{"compound": "TiNiSi2", "space_group": "Pmmn", "system": "neutral titanium-on-nickel antisite, supercell size: 32 atoms", "method": "PBEsol", "near-Fermi-level density of states (DOS, window half-width ≈ 0.4 eV) [states/eV per atom]": 0.509}
{"compound": "GeFe2O4", "space_group": "I41/amd", "system": "germanium-site antimony, site fraction 1/4", "method": "vdW-DF2", "near-Fermi-level density of states (DOS, window half-width ≈ 0.4 eV) [states/eV per atom]": 0.492, "spin polarization P close to the Fermi level [%]": -85.84, "total spin moment ms of the cell [Bohr magnetons]": 31.63, "maximum local spin moment [Bohr magnetons]": 3.517}
{"compound": "Ti3CrN4", "space_group": "P4/mmm", "system": "neutral chromium-on-titanium antisite (site 2 of 2), supercell size: 32 atoms", "method": "PBEsol", "near-Fermi-level density of states (DOS, window half-width ≈ 0.4 eV) [states/eV per atom]": 0.448, "spin polarization P close to the Fermi level [%]": -3.32, "total spin moment ms of the cell [Bohr magnetons]": 1.526, "maximum local spin moment [Bohr magnetons]": 2.111}
{"compound": "Sr3LaSi8", "space_group": "R32", "system": "silicon-site arsenic (site 1 of 2), site fraction 1/16", "method": "r2SCAN+SOC", "near-Fermi-level density of states (DOS, window half-width ≈ 0.4 eV) [states/eV per atom]": 0.318}
{"compound": "strontium diazenide", "space_group": "I4/mmm", "method": "r2SCAN", "near-Fermi-level density of states (DOS, window half-width ≈ 0.4 eV) [states/eV per atom]": 0.515}
{"compound": "BaGa2H2", "space_group": "P-3m1", "system": "F substituting for H, 1 in 12", "method": "PBEsol+D3", "near-Fermi-level density of states (DOS, window half-width ≈ 0.4 eV) [states/eV per atom]": 0.080}
{"compound": "VTeSe", "system": "2D sheet", "method": "PBE", "near-Fermi-level density of states (DOS, window half-width ≈ 0.4 eV) [states/eV per atom]": 0.482, "spin polarization P close to the Fermi level [%]": -17.38, "maximum local spin moment [Bohr magnetons]": 0.790}
{"compound": "MgAl", "space_group": "R-3m", "method": "PBEsol", "near-Fermi-level density of states (DOS, window half-width ≈ 0.4 eV) [states/eV per atom]": 0.426, "modulus of rigidity (Hill average) [GPa]": 24.40, "VRH-averaged elastic modulus E [GPa]": 63.83, "C11 [GPa]": 85.18, "C12 [GPa]": 39.70, "C13 [GPa]": 38.18}